Ca$_{3}$AuIn$_{3}$Ge$_{2}$ (P31m, no. 157), neutral antisite Au on the In sublattice (AuIn), relative to the pure elements, supercell of 27 atoms
functional: HSE06
remark: doubtful: it includes the strain energy of another functional's geometry
defect formation energy: -0.15 eV

Rb2NaInF6 (Fm-3m), neutral Li interstitial, 30-atom cell, from the pure elements
functional: r²SCAN
remark: doubtful: a missing or small moment may come from starting with too little spin, or none
defect formation energy: 0.81 eV

TlCdAsBr$_{6}$ (P312, no. 149), neutral O at an interstitial site (O$_{\mathrm{i}}$), relative to the pure elements, supercell of 27 atoms
functional: r²SCAN
defect formation energy: 0.22 eV

TaNb$_{7}$ (I4/mmm, no. 139), neutral Nb vacancy (VNb) (site 1 of 3), in the tantalum-rich limit, using a cell of 32 atoms
functional: r2SCAN+rVV10+SOC
defect formation energy: 3.18 eV

Rh$_{2}$Pd$_{7}$ (P-31m, no. 162), neutral antisite Rh on the Pd sublattice (RhPd) (next to 6 Pd and 6 Rh), in the palladium-rich limit, using a cell of 27 atoms
functional: r²SCAN
defect formation energy: -0.15 eV

HfFeB$_{4}$ (Cmmm, no. 65), neutral C at an interstitial site (C$_{\mathrm{i}}$), relative to the pure elements, supercell of 24 atoms
functional: r2SCAN+rVV10
defect formation energy: 5.09 eV

YAu$_{2}$Si$_{2}$ (I4/mmm, no. 139), neutral Au interstitial (Au$_{\mathrm{i}}$), relative to the pure elements, supercell of 25 atoms
functional: PET-OMat-S (machine-learned potential)
defect formation energy: 2.07 eV

Mg4AuCu (I422), neutral Mg-on-Cu antisite, 48-atom cell, from the pure elements
functional: r²SCAN
defect formation energy: 0.62 eV

InAl$_{2}$N$_{3}$ (Imm2, no. 44), neutral N vacancy (VN) (next to 2 Al), relative to the pure elements, supercell of 54 atoms
functional: vdW-DF2
remark: doubtful: it includes the strain energy of another functional's geometry
defect formation energy: 3.00 eV

Ca$_{2}$Pt$_{3}$PdSi$_{4}$ (C222, no. 21), neutral Pt interstitial (Pt$_{\mathrm{i}}$), relative to the pure elements, supercell of 30 atoms
functional: PBEsol
remark: doubtful
defect formation energy: 1.15 eV

Ti3Ta2NbRu6 (I4/mmm), neutral Ru vacancy (next to 2 Nb, 2 Ta and 4 Ti), 24-atom cell, from the pure elements
functional: HSE06
remark: doubtful: it includes the strain energy of another functional's geometry
defect formation energy: 1.87 eV

Ti$_{3}$Si$_{2}$ (P4/mbm, no. 127), neutral N at an interstitial site (N$_{\mathrm{i}}$), in the titanium-rich limit, using a cell of 30 atoms
functional: r2SCAN+D3(BJ)-ATM
defect formation energy: -2.60 eV

Ca$_{2}$IrO$_{4}$ (Cmmm, no. 65), neutral O vacancy (VO) (5-fold site), relative to the pure elements, supercell of 28 atoms
functional: SevenNet-0 (machine-learned potential)
defect formation energy: 3.83 eV

In2Ga2Al3P7 (P1), neutral P-on-In antisite (site 1 of 2), 28-atom cell, from the pure elements
functional: PBEsol
defect formation energy: 2.07 eV

TiRu2IrCo4 (C2/m), neutral Ti vacancy, 32-atom cell, from the pure elements
functional: PET-OMat-S (machine-learned potential)
defect formation energy: 3.35 eV

KLuO$_{2}$ (R-3m, no. 166), neutral antisite Lu on the K sublattice (LuK), relative to the pure elements, supercell of 28 atoms
functional: PBEsol
remark: doubtful
defect formation energy: 2.26 eV